ZrPd3Hg4 in I4/mmm | rSCAN (remark: doubtful: it includes the strain energy of another functional's geometry) | energy of mixing from ZrHg and PdHg in the P4/mmm structure 130.1 meV/atom
Hg4PdZr3 in I4/mmm | rSCAN (remark: doubtful: it includes the strain energy of another functional's geometry) | energy of mixing from ZrHg and PdHg in the P4/mmm structure 49.89 meV/atom